First-principles data

r2SCAN meta-GGA gives a pair of substitutional copper (replacing ruthenium) and interstitial oxygen atoms in hexagonal Ru (ruthenium) (P63/mmc) (96-atom host supercell) (remark: not checked against measurements; the interaction reaches far, so further shells and periodic images may matter) a binding energy (of the most stable configuration found, positive if they attract) of 0.525 eV.